Calculated properties

HSE predicts that a neutral vacant oxygen site (Va_O) (site 3 of 3) in SrVP2O8 (space group #12) (48-atom host supercell, chemical potentials taken from the elemental phases) (remark: doubtful: it includes the strain energy of another functional's geometry) has an E_form of 4.56 eV.
r²SCAN gives a substitutional tellurium impurity at the chlorine site (Te_Cl) in Cs2TaClBr5 (space group #107) (1/4 substitution) a near-Fermi-level density of states (DOS, window half-width ≈ 0.4 eV) of 0.705 states/eV per atom.
N12-SX gives a (110)-oriented MgCuP surface (space group #216) (film thickness 4.1 Å) a theoretical minimum vertical band gap of 1.249 eV.
TASK predicts that a (001)-oriented IrSbTe surface (space group #198) (film thickness 12.8 Å) has a valence band maximum below the vacuum level of 4.78 eV.
rVV10 predicts that a neutral vacant tellurium site (Va_Te) (site 5 of 6) in WMo3S2Te6 (space group #8) (24-atom host supercell, chemical potentials taken from the elemental phases) has an E_form of 2.65 eV.
MS0 predicts that a (001)-oriented IrRh surface (space group #59) (film thickness 10.8 Å) has a near-Fermi-level density of states (DOS, window half-width ≈ 0.2 eV) of 1.250 states/eV per atom.
rev-vdW-DF2 predicts that a neutral vacant bismuth site (Va_Bi) in Ba3Bi4O12 (space group #204) (38-atom host supercell, chemical potentials taken from the elemental phases) (remark: doubtful: it includes the strain energy of another functional's geometry) has an E_form of 6.32 eV.
WC predicts that SrMg6Al2 (space group #123) has a near-Fermi-level density of states (DOS, window half-width ≈ 0.4 eV) of 0.450 states/eV per atom.
MS-B86bl predicts that PtAg5 (space group P4/mmm) has a near-Fermi-level density of states (DOS, window half-width ≈ 0.4 eV) of 0.388 states/eV per atom.
GGA-PBEsol predicts that Ca2AgGaN (space group #11) has a mean atomic volume of 19.1 Å^3/atom.
r²SCAN+SOC gives a (110)-oriented CsRb4Br5 surface (space group #139) (film thickness 6.9 Å) (remark: doubtful: it includes the strain energy of another functional's geometry) a surface energy γ of 0.11 J/m^2.
r²SCAN predicts that PtCuZn3 (space group C2/c) has an E_form of -0.33 eV atom⁻¹.
HISS gives Mn5Si3-type Zr5Si3 (space group P63/mcm) a near-Fermi-level density of states (DOS, window half-width ≈ 0.4 eV) of 0.334 states/eV per atom.
HSE predicts that a neutral vacant antimony site (Va_Sb) in CsSnSb (space group #12) (36-atom host supercell, chemical potentials taken from the elemental phases) (remark: doubtful: it includes the strain energy of another functional's geometry) has an E_form of 0.94 eV.
HSE gives a (101)-oriented PtPd2Al surface (space group #140) (film thickness 4.4 Å) (remark: doubtful: it includes the strain energy of another functional's geometry) a surface energy γ of 1.55 J/m^2.
r²SCAN gives Ba3In3Ga2 (space group #194) an a-axis length of 6.264 angstrom and a unit cell dimension c of 14.90 angstrom.
r²SCAN+SOC gives a substitutional iodine impurity at the tellurium site (I_Te) in Ni5InTe (space group #123) (1/4 substitution) a substitutional energy of 1.52 eV.
r²SCAN gives Cu substituting for Pd (site 2 of 2) in VPd3Au12 (space group P4/mmm) (1 in 6) a near-Fermi-level density of states (DOS, window half-width ≈ 0.4 eV) of 0.434 states/eV per atom, a DOS spin polarization near E_F of 24.03 %, a net spin magnetic moment per cell of 6.249 μ_B and a largest on-site spin moment of 2.647 μ_B.
r²SCAN predicts that Ag7AuGa2Sb (space group #8) has a compression modulus of 92 GPa.
PET-OMat-S+D3(BJ) (machine-learned potential) gives a neutral vacant silver site (Va_Ag) (site 2 of 2) in NaAg2SbBr6 (space group #146) (30-atom host supercell, chemical potentials taken from the elemental phases) an E_form of 0.39 eV.
HSE12s gives a (001)-oriented Au3In2Bi2 surface (space group #12) (film thickness 5.7 Å) a theoretical bandgap energy of 0.00 eV.
GGA-PBEsol predicts that the (10-11) surface of Au4InGa2 (space group R-3m) (10.9 Å film) has a WF of 4.55 eV.
DFT-LDA gives a neutral Bi vacancy in LaBiO3 (space group P21/c) (40-atom cell, from the pure elements) (remark: doubtful: it includes the strain energy of another functional's geometry) an E_form of 3.44 eV.
r²SCAN+rVV10 predicts that LaPtNi4 (space group #65) has a mean atomic volume of 14.7 Å^3/atom.
HSE predicts that a substitutional calcium impurity at the lanthanum site (Ca_La) in La4Si3 (space group #220) (Ca doping level: 3.12%) has a near-Fermi-level density of states (DOS, window half-width ≈ 0.4 eV) of 0.357 states/eV per atom.
GGA-PBEsol predicts that a (110)-oriented HfZrO4 surface (space group #141) (film thickness 7.1 Å) has a surface energy γ of 1.33 J/m^2.
SevenNet-l3i5 (machine-learned potential) gives Ni2CuAl2 (space group #156) a compression modulus of 143 GPa.
HISS predicts that a (010)-oriented Na2AuCoO4 surface (space group #38) (film thickness 7.2 Å) (remark: not the ground state) has a theoretical bandgap energy of 3.58 eV.
DFT-LDA gives SnP2O6F2 (space group #147) a second-order elastic constant C33 of 60.92 GPa, a second-order elastic constant C44 of 23.14 GPa and a polycrystalline Poisson's ratio ν (Hill average) of 0.233.
HSE gives a substitutional cadmium impurity at the bismuth site (Cd_Bi) (site 2 of 2) in ScBi2InO6 (space group #146) (1/8 substitution) a substitutional energy of 2.00 eV.
GGA-PBEsol gives a (11-20)-oriented CdHgS2 surface (space group #156) (film thickness 4.1 Å) a mean nearest-neighbour distance of 2.432 angstrom, a slab thickness d between the centres of the outermost atoms of 2.474 angstrom and a shortest interatomic distance of 2.423 angstrom.
r²SCAN predicts that a (11-20)-oriented Ru2Ni3Cu2 surface (space group #166) (film thickness 3.9 Å) has a WF of 4.29 eV.